Computed values

Task: estimate the transition-state theory on rev-vdW-DF2//r2SCAN+rVV10 (no better than guessing on published processes) result for the initial uptake of bis(ethylcyclopentadienyl)ruthenium after the inhibitor acetic acid (100 Pa; a layer with a one-molecule gap in each cell wherever it stays) on clean Ru(0001) surface versus an a-SiO2 surface with 4.1 OH groups per nm² (P_prec = 10 Pa) (remark: this method missed its lab check on sticking probabilities; first steps on ideal surfaces, not a film's selectivity; one patch of a glass that a learned potential made; the slab has a lower form; this approach missed its lab check on selectivity; uptake on Ru(0001) is rough).
Answer: log10 of the uptake rate on Ru(0001) over that on SiO2 (150 °C) 11.6